aluminum nitride [P6$_{3}$mc], Al-site Ge at the (11-20) prism-plane stacking fault, fault vector 1/2[1-101], defect charge q = +1 / r2SCAN (remark: not checked against measurements) / ΔE$_{seg}$ (site adjacent to the fault plane, nearest position, negative = segregation favored): 0.062 eV / segregation energy at the lowest-energy site near the fault (negative = bound): -0.078 eV
silicon carbide [P6$_{3}$mc], N_Si at the (0001) double Shockley stacking fault (2SSF) of type (6,2), 4H polytype, Zhdanov notation read towards the Si face, charge state +1 / HSE06 on r²SCAN geometries (VASP) (remark: not checked against measurements; uncertain by about 0.01 eV from the potential step across the fault) / energy change on moving the guest from a bulk cubic site on its lower-energy side of the polar fault to the site nearest the fault plane (negative if bound): 0.113 eV / energy change on moving the guest from a bulk cubic site on its lower-energy side of the polar fault to the lowest-energy site near the fault (negative if bound): 0.054 eV
Cu [Fm-3m], Co on Cu's site at the top of the slip by 1/2[1-10] on (110) / r2SCAN (remark: not checked against measurements) / ΔE$_{seg}$ (site adjacent to the fault plane, nearest position, negative = segregation favored): 0.076 eV / segregation energy at the lowest-energy site near the fault (negative = bound): 0.005 eV
silicon [Fd-3m], interstitial cobalt at an intrinsic stacking fault on the (111) plane, defect charge of +1 / HSE06 on r²SCAN geometries (remark: not checked against measurements) / minimum segregation energy over the fault sites (E$_{seg}$ < 0 when bound): 0.308 eV / segregation energy at the lowest-energy site near the fault (negative = bound): -0.006 eV